Computed values

Calculations on AlSb:Mg (F-43m, N_Mg = 2.7×10²⁰ cm⁻³, 1.56% of Al sites) (neutral dopants in a periodic supercell, lattice constants fixed at the undoped r2SCAN+rVV10 values, without SOC) with TASK on r2SCAN geometries (remark: not checked against measurements) yield a doping-induced valence band edge shift (aligned at the host cores) of 0.047 eV, a VBM spectral weight of 95 %, a Mg character at the top of the valence band of 0.3 %, a ΔEC on doping (host-core aligned) of 0.023 eV, a Bloch character retained by the conduction band edge of 99 % and a proportion of the CBM wavefunction residing on Mg of 0.1 %.
With LAK on r2SCAN geometries, we obtain for Zn2SnO4 (P4122) with 12.5% Zr substitution for Zn (3.1×10²¹ cm⁻³) (ordered array of neutral impurities, 4 nearest-neighbor O, pure host's r2SCAN lattice, local symmetry 1, spin-orbit coupling neglected) (remark: not checked against measurements; the host is distorted throughout the cell; another form is close in energy, and other methods may prefer it) a doping-induced valence band edge shift (aligned at the host cores) of -0.060 eV, a VBM spectral weight of 71 % and a Zr character at the top of the valence band of 0.2 %.
With TASK on r2SCAN geometries, we obtain for BP (F-43m) with Sn on 1.56% of the B sites (6.7×10²⁰ cm⁻³) (periodic array of neutral dopants, at the undoped r2SCAN lattice, no spin-orbit coupling) (remark: not checked against measurements) a doping-induced valence band edge shift (aligned at the host cores) of 0.014 eV, a VBM spectral weight of 97 %, a Sn character at the top of the valence band of 1.7 %, a ΔEC on doping (host-core aligned) of -0.070 eV, a Bloch character retained by the conduction band edge of 97 % and a proportion of the CBM wavefunction residing on Sn of 2.8 %.
With r2SCAN, we obtain for Fd-3m diamond doped to a level of 2.8×10²¹/cm³ by replacing 1.56% of its C with Ge (non-SOC calculation, ordered array of neutral impurities, host at its undoped r2SCAN lattice constants) (remark: not checked against measurements) a doping-induced valence band edge shift (aligned at the host cores) of 0.208 eV, a VBM spectral weight of 89 %, a Ge character at the top of the valence band of 5.8 %, a ΔEC on doping (host-core aligned) of -0.019 eV, a Bloch character retained by the conduction band edge of 96 % and a proportion of the CBM wavefunction residing on Ge of 3.6 %.
Calculations on HfS2(P-3m1):N_S 5.56%, 1.7×10²¹ cm⁻³ (bulk layered host at its undoped r2SCAN+rVV10 lattice constants, regularly spaced neutral dopants, without spin-orbit effects) with HSE06 on r2SCAN+rVV10 geometries (remark: not checked against measurements) yield a doping-induced valence band edge shift (aligned at the host cores) of 0.044 eV, a VBM spectral weight of 93 %, a N character at the top of the valence band of 0.5 %, a ΔEC on doping (host-core aligned) of 0.255 eV, a Bloch character retained by the conduction band edge of 86 % and a proportion of the CBM wavefunction residing on N of 0.8 %.
With r2SCAN, we obtain for Zn2SnO4 (P4122) with a 6.25% Ti fraction on the Sn sublattice (7.7×10²⁰ cm⁻³) (non-SOC calculation, ordered array of neutral impurities, host at its undoped r2SCAN lattice constants) (remark: not checked against measurements) a doping-induced valence band edge shift (aligned at the host cores) of -0.002 eV, a VBM spectral weight of 99 %, a Ti character at the top of the valence band of 0.1 %, a ΔEC on doping (host-core aligned) of 0.081 eV, a Bloch character retained by the conduction band edge of 97 % and a proportion of the CBM wavefunction residing on Ti of 0.3 %.
Calculations on diamond (Fd-3m) with Ge on 0.781% of the C sites (1.4×10²¹ cm⁻³) (periodic array of neutral dopants, at the undoped r2SCAN lattice, no spin-orbit coupling) with r2SCAN (remark: not checked against measurements) yield a doping-induced valence band edge shift (aligned at the host cores) of 0.126 eV, a VBM spectral weight of 91 %, a Ge character at the top of the valence band of 4.1 %, a ΔEC on doping (host-core aligned) of -0.007 eV, a Bloch character retained by the conduction band edge of 98 % and a proportion of the CBM wavefunction residing on Ge of 2.2 %.
Calculations on AlAs (F-43m) with Be on 6.25% of the Al sites (1.4×10²¹ cm⁻³) (periodic array of neutral dopants, at the undoped r2SCAN lattice, no spin-orbit coupling) with HSE06 on r2SCAN geometries (remark: not checked against measurements) yield a doping-induced valence band edge shift (aligned at the host cores) of 0.161 eV, a VBM spectral weight of 99 %, a Be character at the top of the valence band of 1.5 %, a ΔEC on doping (host-core aligned) of 0.115 eV, a Bloch character retained by the conduction band edge of 100 % and a proportion of the CBM wavefunction residing on Be of 2.3 %.